compound	symmetry	theory	remark	B/G	longitudinal speed of sound [km s⁻¹]	shear wave velocity [km s⁻¹]	mean sound speed [km s⁻¹]	TD [K]	minimum lattice thermal conductivity κ_min [W/(m·K)]
C10H8N6	P21	r2SCAN+rVV10	-	2.18	4.04	2.16	2.41	341	1.1
Y8CAs3Se4	R-3m	DFT (r2SCAN)	metallic, and in good metals electrons carry most of the heat	1.49	5.36	3.19	3.54	368	0.80